According to PBEsol+SOC, a neutral Sn vacancy in SnGeSi4N8 in I-4 (56-atom cell) has a net spin moment of the cell of 4 μB, a largest spin moment on one atom of 0.457 μB and a largest orbital moment on one atom, in size of 0.002 μB.